Simulation summary

compound	space group	functional	result
Pd₉GaSb₂	P4/mmm	DFT (r2SCAN)	Sb 5s PDOS per atom integrated over occupied states 1.6; barycentre of the filled part of the Sb 5s band referenced to the Fermi energy -10.14 eV; Sb 5p PDOS per atom integrated over occupied states 3.0; barycentre of the filled part of the Sb 5p band referenced to the Fermi energy -5.18 eV
Tl₂UO₂F₄	C2/m	r2SCAN+rVV10	average QTAIM charge of Tl 0.89 e; average QTAIM charge of U 3.14 e; average QTAIM charge of O -0.97 e; average QTAIM charge of F -0.74 e
Hf₃ZrBN₃	Pm3̄m	DFT (r2SCAN)	V_zz at the Hf nucleus -25.9 ×10²¹ V/m²; η of the EFG at Hf 0.00; Hf quadrupolar coupling constant C_Q (absolute value) 2109 MHz; highest zero-field quadrupole resonance frequency of the Hf nuclei 452 MHz; V_zz at the Zr nucleus 0.00 ×10²¹ V/m²; V_zz at the B nucleus 0.00 ×10²¹ V/m²
ZrTiCo2	Cmcm	DFT (r2SCAN)	ε_2^inter(3 eV) 21; ε_2^inter(5 eV) 10
ZrCu4Al	P6/mmm	DFT (r2SCAN)	(ρλ)_max (worst transport axis) 11.8 ×10⁻¹⁶ Ω m²
ScNiRuIn	Pmmm	DFT (r2SCAN)	In 5s PDOS per atom integrated over occupied states 1.1; barycentre of the filled part of the In 5s band referenced to the Fermi energy -6.75 eV; In 5p PDOS per atom integrated over occupied states 2.4; barycentre of the filled part of the In 5p band referenced to the Fermi energy -3.33 eV
MgRh3Ga2	P4/mmm	DFT (r2SCAN)	average QTAIM charge of Mg 1.59 e; average QTAIM charge of Rh -0.96 e; average QTAIM charge of Ga 0.65 e
CoPdSb4	P2/m	DFT (r2SCAN)	stiffness matrix element C11 138 GPa; stiffness matrix element C12 101 GPa; stiffness matrix element C13 61.9 GPa; stiffness matrix element C22 130 GPa; stiffness matrix element C23 45.5 GPa; stiffness matrix element C33 224 GPa
Sr3Ni4Si4	Immm	DFT (r2SCAN)	mean Bader atomic volume of strontium 17.7 Å^3; mean Bader atomic volume of nickel 17.7 Å^3; mean Bader atomic volume of silicon 20.8 Å^3
La₂PtCu₅	Cmcm	DFT (r2SCAN)	average QTAIM charge of La 1.53 e; average QTAIM charge of Pt -1.43 e; average QTAIM charge of Cu -0.33 e
Al8Si	I4/mmm	DFT (r2SCAN)	ε_2^inter(3 eV) 8.5; ε_2^inter(5 eV) 1.7
Sc6PdGa5	Cmmm	DFT (r2SCAN)	volume per atom 19 Å^3/atom